First-principles data

## α-cristobalite SiO₂(101) surface with 4.9 single silanol groups/nm², reaction O-H* + O-SiH2(NEt2)* → (O)2SiH2* + HNEt2 (later ligand exchange; following O-H* + SiH2(NEt2)2 → O-SiH2(NEt2)* + HNEt2; the grafted Si is bonded to one O of the surface), 1.63 nm² cell
HSE06-D3(BJ)//r2SCAN+rVV10 with a ωB97M-V cluster correction results
remark: not checked against measurements
reaction energy to the separated products: 0.23 eV
reaction energy with the products still adsorbed: -0.05 eV
ΔE for desorption of the volatile product: 0.28 eV

## β-Si3N4(0001) with 6.0 NH2 and 6.0 NH per nm², etch step (*N)2SiF2 + HF(g) + H2O(g) → (*N)SiF3 + *NH + H2O(g) (HF breaking the Si-N back bond, with H2O as the proton's relay; once the site has reacted with 1 HF; the site also has a dative bond to *NH2), 1.50 nm² cell
r2SCAN+rVV10 results
remark: not checked against measurements
reaction energy from the separated reactants to the separated products: -0.74 eV
reaction energy before product desorption, relative to the separated reactants: -1.19 eV

## SiHCl₃* → SiHCl₂* + Cl*, Ni/Si-terminated NiSi(111), 1.3 iPr-amd nm⁻² precoverage, 1.54 nm² cell, iPr-amd: N,N'-diisopropylacetamidinate
RPBE//rev-vdW-DF2 results
remark: not checked against measurements
surface reaction energy ΔE, each adsorbate in its own cell: -0.75 eV

## Si(100)-(2×1), with one H on each dimer atom, etch step H(g) → H (on the site's neighbour Si), with the surface's Si-Si parted (the first reaction of H• near the Sn-Si back bond of (*Si)2(*SiH)SnH; Sn in place of the reacting Si atom), 1.18 nm² cell
rev-vdW-DF2//r2SCAN+rVV10 results
remark: not checked against measurements
ΔE_rxn from isolated reactants to product: -1.10 eV

## a-SiOCN (11 at.% H, Si₄₀O₄₀N₁₈C₁₀H₁₄ supercell), reaction Si-N + CH3OH → Si-OCH3 + H-N of one molecule with one Si-N bond, mean over 3 typical bonds
r2SCAN+rVV10 results
remark: this method missed its lab check on reaction energies; the glass is a bond-switching model; at some sites the attacked bond doesn't fully break
Δ_rE relative to the infinitely separated molecule and glass, negative if exoergic: 1.16 eV

## reaction Co(cyclo[CCHCHCHCH])* → Co* + cyclo[CCHCHCHCH]* on Co/Si-terminated CoSi2(110)
r2SCAN+rVV10//rev-vdW-DF2 results
remark: this method puts whole depositions too far uphill
surface reaction energy ΔE, each adsorbate in its own cell: -0.32 eV

## amorphous InGaZnO₄ with a surface OH concentration of 6.9 per nm², reaction O-H* + Ta(NMe2)5 → O-Ta(NMe2)4* + HNMe2 (first ligand exchange), 1.16 nm² cell
r2SCAN+rVV10 results
remark: not checked against measurements; one patch of a glass that a learned potential made; other bonds change too
reaction energy from separated reactants to separated products: -2.54 eV
reaction energy ΔE, separated reactants → adsorbed products (before desorption): -3.07 eV
energy cost of desorbing the gaseous product from the surface: 0.53 eV

## amorphous Si₄₀O₇₀ cell representing SiOₓ at x = 1.75, reaction Si-Si + HBr → Si-Br + H-Si of one molecule with one Si-Si bond, at one 2.32 Å bond picked for a low transition state, with the attacked Si bonded to 3 O and 1 Si, and the leaving Si to 3 O and 1 Si at angles of 104°, 114° and 115° to the bond
r2SCAN on r2SCAN+rVV10 geometries results
remark: the same calculation in r2SCAN+rVV10 missed its lab check on reaction energies; the glass is a bond-switching model; other bonds change too
Δ_rE relative to the infinitely separated molecule and glass, negative if exoergic: 0.42 eV

## decomposition of adsorbed cyclo[CH₂CH₂CHCHCH] to adsorbed cyclopentadiene and an adsorbed hydrogen atom on the Si/Ti-terminated (0001) face of Ti₅Si₃
r2SCAN+rVV10//rev-vdW-DF2 results
remark: not checked against measurements; run without spin, with rev-vdW-DF2's change with spin added; the program warned about an electronic state
surface reaction energy ΔE, each adsorbate in its own cell: -0.92 eV

## *HCO → *CH + *O on Mo₅Si₃(110) (Si-terminated)
RPBE//rev-vdW-DF2 results
remark: not checked against measurements
surface reaction energy ΔE, each adsorbate in its own cell: -1.41 eV

## clean AlN(0001)-(2×2) with Al adatoms, reaction GaCl3(g) → GaCl2* + Cl* (dissociative adsorption; GaCl2 goes to the Al rest atom and Cl to the Al adatom) at an adatom and the nearest rest atom (bare Al and bare Al), 1.00 nm² cell
rev-vdW-DF2//r2SCAN+rVV10 results
remark: not checked against measurements; other bonds change too
energy of reaction, from isolated reactants to product: -4.06 eV

## H-terminated Ge(111) (one H per surface Ge atom), etch step (*Ge)3GeH + Br2(g) → (*Ge)3GeBr + HBr(g) (Br2 replacing H), 1.25 nm² cell
HSE06-D3(BJ)//r2SCAN+rVV10 results
remark: not checked against measurements
reaction energy from separated reactants to separated products: -2.02 eV

## CH₃OH* → CH₃* + OH* on CH₂CHCH₂-precovered Rh(211) (2.8 CH₂CHCH₂/nm²), 1.07 nm² cell
r2SCAN+rVV10//rev-vdW-DF2 results
remark: not checked against measurements; the slab's lower magnetic state isn't used
surface reaction energy ΔE, each adsorbate in its own cell: -0.50 eV

## amorphous Si₄₄O₆₆ cell representing SiOₓ at x = 1.5, reaction Si-O + H2 → Si-H + H-O of one molecule with one Si-O bond, at one 1.66 Å bond picked for a low transition state, with the attacked Si bonded to 3 O and 1 Si, and the leaving O to 2 Si at an angle of 121° to the bond
r2SCAN on r2SCAN+rVV10 geometries results
remark: the same calculation in r2SCAN+rVV10 missed its lab check on reaction energies; the glass is a bond-switching model
Δ_rE relative to the infinitely separated molecule and glass, negative if exoergic: 1.30 eV

## reaction CH₂OH* → CH₂* + OH* on Al/Cu-terminated θ-CuAl₂(101)
RPBE//rev-vdW-DF2 results
remark: not checked against measurements
surface reaction energy ΔE, each adsorbate in its own cell: -1.12 eV

## the reaction NH3* + Br* → NH2* + HBr* on Mo/Si-terminated tetragonal MoSi2(110)
r2SCAN+rVV10//rev-vdW-DF2 results
remark: not checked against measurements
surface reaction energy ΔE, each adsorbate in its own cell: 1.38 eV